Task: estimate the r²SCAN result for orthorhombic HoPt (210) (Pnma).
Answer: specific surface energy 1.18 J/m2

Task: estimate the r2SCAN+rVV10 result for tetragonal ordered Mg<sub>0.75</sub>Zn<sub>0.25</sub>Te (102) (I-42m).
Answer: specific surface energy 0.46 J/m2

Q: What does r²SCAN give for hexagonal La<sub>2</sub>Cd<sub>6</sub>Sn<sub>3</sub> (20-21) (P-62m)?
A: The specific surface energy is 0.76 J/m2.

Q: What does r²SCAN give for half-Heusler ZrRhBi (110)?
A: The specific surface energy is 1.47 J/m2.

Q: What does r2SCAN+rVV10 give for tetragonal Pt<sub>4</sub>Si (113) (P4/nmm)?
A: The specific surface energy is 1.99 J/m2.

Q: What does r2SCAN+U give for hexagonal Mg<sub>2</sub>Sn<sub>3</sub>O<sub>8</sub> (10-13) (P6<sub>3</sub>mc) (remark: may be polar)?
A: The specific surface energy is 1.25 J/m2.

Q: What does r²SCAN give for trigonal MgMn<sub>2</sub>Sb<sub>2</sub> (10-10) (P-3m1) (remark: may be polar)?
A: The specific surface energy is 0.74 J/m2.

Task: estimate the r2SCAN+rVV10 result for rhombohedral Sb<sub>3</sub>SiSe<sub>6</sub> (01-12) (R3).
Answer: specific surface energy 0.13 J/m2